Computed values

- Cs2In3 intermetallic in I4/mmm, #139: DFT-r2SCAN bulk-to-shear modulus ratio 1.46, longitudinal wave speed c_L 2.59 km s⁻¹, shear wave velocity 1.55 km s⁻¹, Debye velocity 1.72 km s⁻¹, Debye temperature θ_D 148 K, glass limit of κ_lat 0.27 W/(m·K)
- Mg2ZnGa intermetallic in Amm2, #38: DFT-r2SCAN (remark: metallic, and in good metals electrons carry most of the heat) bulk-to-shear modulus ratio 1.73, longitudinal wave speed c_L 4.87 km s⁻¹, shear wave velocity 2.78 km s⁻¹, Debye velocity 3.09 km s⁻¹, Debye temperature θ_D 349 K, glass limit of κ_lat 0.83 W/(m·K)
- Ca2IrZn7 intermetallic in P-4m2, #115: DFT-r2SCAN (remark: metallic, and in good metals electrons carry most of the heat) bulk-to-shear modulus ratio 3.05, longitudinal wave speed c_L 3.99 km s⁻¹, shear wave velocity 1.91 km s⁻¹, Debye velocity 2.14 km s⁻¹, Debye temperature θ_D 244 K, glass limit of κ_lat 0.63 W/(m·K)
- lanthanum silver tin selenide (La3AgSnSe7) in P6_3, #173: r2SCAN+rVV10 bulk-to-shear modulus ratio 2.00, longitudinal wave speed c_L 3.85 km s⁻¹, shear wave velocity 2.11 km s⁻¹, Debye velocity 2.35 km s⁻¹, Debye temperature θ_D 235 K, glass limit of κ_lat 0.51 W/(m·K)
- Ag2GeO3 in Cmc2_1, #36: DFT-r2SCAN bulk-to-shear modulus ratio 3.48, longitudinal wave speed c_L 4.06 km s⁻¹, shear wave velocity 1.85 km s⁻¹, Debye velocity 2.09 km s⁻¹, Debye temperature θ_D 256 K, glass limit of κ_lat 0.73 W/(m·K)
- Cu3Ag intermetallic in Pmmm, #47: DFT-r2SCAN (remark: metallic, and in good metals electrons carry most of the heat) bulk-to-shear modulus ratio 4.35, longitudinal wave speed c_L 4.38 km s⁻¹, shear wave velocity 1.84 km s⁻¹, Debye velocity 2.08 km s⁻¹, Debye temperature θ_D 264 K, glass limit of κ_lat 0.81 W/(m·K)
- Ca4RhGa in C2/c: DFT-r2SCAN (remark: metallic, and in good metals electrons carry most of the heat) bulk-to-shear modulus ratio 2.32, longitudinal wave speed c_L 3.86 km s⁻¹, shear wave velocity 2.02 km s⁻¹, Debye velocity 2.26 km s⁻¹, Debye temperature θ_D 220 K, glass limit of κ_lat 0.47 W/(m·K)
- BaCaPt2Sn4 in Amm2: DFT-r2SCAN (remark: metallic, and in good metals electrons carry most of the heat) bulk-to-shear modulus ratio 2.50, longitudinal wave speed c_L 3.30 km s⁻¹, shear wave velocity 1.68 km s⁻¹, Debye velocity 1.89 km s⁻¹, Debye temperature θ_D 191 K, glass limit of κ_lat 0.43 W/(m·K)
- InPF6 in R-3m, #166: DFT-r2SCAN bulk-to-shear modulus ratio 2.74, longitudinal wave speed c_L 2.69 km s⁻¹, shear wave velocity 1.33 km s⁻¹, Debye velocity 1.50 km s⁻¹, Debye temperature θ_D 181 K, glass limit of κ_lat 0.49 W/(m·K)
- Cu3MnSe4 in P-43m: DFT-r2SCAN (remark: metallic, and in good metals electrons carry most of the heat) bulk-to-shear modulus ratio 1.78, longitudinal wave speed c_L 3.07 km s⁻¹, shear wave velocity 1.74 km s⁻¹, Debye velocity 1.93 km s⁻¹, Debye temperature θ_D 206 K, glass limit of κ_lat 0.47 W/(m·K)
- V5Mo4Ru intermetallic in P4/mmm, #123: DFT-r2SCAN (remark: metallic, and in good metals electrons carry most of the heat) bulk-to-shear modulus ratio 3.05, longitudinal wave speed c_L 6.37 km s⁻¹, shear wave velocity 3.04 km s⁻¹, Debye velocity 3.42 km s⁻¹, Debye temperature θ_D 421 K, glass limit of κ_lat 1.2 W/(m·K)
- ErCu3Fe4O12 in Im-3: r2SCAN+U bulk-to-shear modulus ratio 2.09, longitudinal wave speed c_L 7.34 km s⁻¹, shear wave velocity 3.97 km s⁻¹, Debye velocity 4.43 km s⁻¹, Debye temperature θ_D 614 K, glass limit of κ_lat 1.8 W/(m·K)
- Ba7Ga(BO3)6 in R-3: DFT-r2SCAN (remark: metallic, and in good metals electrons carry most of the heat) bulk-to-shear modulus ratio 2.54, longitudinal wave speed c_L 4.63 km s⁻¹, shear wave velocity 2.35 km s⁻¹, Debye velocity 2.64 km s⁻¹, Debye temperature θ_D 321 K, glass limit of κ_lat 0.87 W/(m·K)
- MnMo2Se4S2 in Cc, #9: r2SCAN+rVV10 bulk-to-shear modulus ratio 1.49, longitudinal wave speed c_L 3.86 km s⁻¹, shear wave velocity 2.30 km s⁻¹, Debye velocity 2.54 km s⁻¹, Debye temperature θ_D 280 K, glass limit of κ_lat 0.65 W/(m·K)
- NiN2Se2 in C2/m, #12: r2SCAN+rVV10 bulk-to-shear modulus ratio 1.65, longitudinal wave speed c_L 3.12 km s⁻¹, shear wave velocity 1.81 km s⁻¹, Debye velocity 2.01 km s⁻¹, Debye temperature θ_D 220 K, glass limit of κ_lat 0.51 W/(m·K)
- lanthanum aluminum germanide (La2AlGe2) in C2/c, #15: DFT-r2SCAN (remark: metallic, and in good metals electrons carry most of the heat) bulk-to-shear modulus ratio 1.61, longitudinal wave speed c_L 4.60 km s⁻¹, shear wave velocity 2.68 km s⁻¹, Debye velocity 2.97 km s⁻¹, Debye temperature θ_D 305 K, glass limit of κ_lat 0.66 W/(m·K)